{"compound": "C54 TiSi2", "space_group": "Fddd", "system": "Lu substituting for Ti, 1 in 12", "method": "rMS-RPBEl", "remark": "doubtful: it includes the strain energy of another functional's geometry", "energy of substitution [eV]": 1.54}
{"compound": "TaNb5W4Mo2", "space_group": "I4mm", "method": "MACE-MPA-0 (machine-learned potential)", "bulk modulus [GPa]": 270}
{"compound": "PdHg", "space_group": "P213", "system": "(001) surface, 13.0 Å film", "method": "v2-sregTM", "density of states within about 0.2 eV of the Fermi energy [states/eV per atom]": 0.305}
{"compound": "Cs2SnCl6", "space_group": "P-3m1, trigonal", "system": "(10-10) slab, d_slab = 6.2 Å", "method": "DFT (LDA)", "IP [eV]": 6.22}
{"compound": "Pd4Ni", "system": "film with its surfaces parallel to the (001) planes, approx. thickness: 9 Å, orientation: {100} (parent cubic basis), substitution: Au for outermost Pd", "method": "DFT-PBEsol", "work function Φ [eV]": 5.34}
{"compound": "GdCuCd", "space_group": "P-62m, hexagonal", "system": "(10-10) slab, d_slab = 19.2 Å", "method": "DFT-HSE06", "magnetization M [Bohr magnetons per atom]": 2.63}
{"compound": "LiFeAl2O6", "space_group": "C2/m, monoclinic", "system": "(0 1 0) slab, d_slab = 4.2 Å", "method": "DFT-HSE06", "remark": "not the ground state", "nearest-neighbor distance averaged over all atoms [angstrom]": 1.817, "separation of the film's two opposite outermost atomic planes [angstrom]": 2.697, "closest atom–atom distance [angstrom]": 1.750}
{"compound": "Pb3Ti2SnO9", "space_group": "Cm", "method": "DFT-r2SCAN", "ΔEf [eV per atom]": -2.25}
{"compound": "CaY3Ag4", "space_group": "P4/mmm, tetragonal", "method": "DFT-r2SCAN", "unit-cell parameter a [angstrom]": 5.143, "c lattice constant [angstrom]": 7.256}
{"compound": "CdSnGe2O7", "space_group": "Imma", "system": "Ag substituting for Cd, 1 in 4", "method": "DFT-r2SCAN", "remark": "doubtful: the cell's symmetry or starting geometry may have kept it from a lower structure", "calculated largest Eg near the Fermi energy [eV]": 0.573, "calculated E_gap (HOMO-LUMO) [eV]": 0.573}
{"compound": "Si3CGe2", "space_group": "C222_1, orthorhombic", "system": "Sn substituting for C, 1/4 substitution", "method": "DFT (LDA)", "energy of substitution [eV]": 1.24}
{"compound": "Co3N", "space_group": "P6_322, hexagonal", "system": "As substituting for N, 1/6 substitution", "method": "DFT-PBEsol", "density of states within about 0.4 eV of the Fermi energy [states/eV per atom]": 1.261, "spin polarization near EF [%]": -48.36, "total spin magnetic moment of the cell [μB]": 15.63, "largest local spin magnetic moment μ_spin [μB]": 0.978}